Sr_Ba in orthorhombic AuPdBaGe2 (Cmme, #67) (1 in 6) was studied in DFT (PBEsol), where its DOS within ~0.4 eV of E_F equals 0.492 states/eV per atom.